HSE06-D3(BJ)//r2SCAN+rVV10 with a CCSD(T) cluster correction run on amorphous SiO2 with 4.1 × 10¹⁴ OH groups/cm², reaction O-H* + SiH2I2 → O-SiHI2* + H2 (first ligand exchange), cell area 1.45 nm² (remark: not checked against measurements; one patch of a glass that a learned potential made) finished: adsorption energy E_ads of the reactant (negative = exothermic) = -0.91 eV, E(separated products) − E(separated reactants) = -1.32 eV, reaction energy from isolated reactants to adsorbed products (before desorption) = -1.42 eV, desorption energy of the gas-phase product = 0.09 eV
HSE06-D3(BJ)//r2SCAN+rVV10 run on Si(100)-(2×1), with one Br on each dimer atom, etch step (*Si)2(*SiBr)SiBr + HF(g) → (*Si)2(*SiBr)SiF + HBr(g) (HF replacing Br), 1.18 nm² cell (remark: not checked against measurements) finished: adsorption energy E_ads before reaction (negative = exothermic) = -0.13 eV, E(separated products) − E(separated reactants) = 0.07 eV, reaction energy from separated reactants to adsorbed products = -0.17 eV, desorption energy of the gas-phase product = 0.25 eV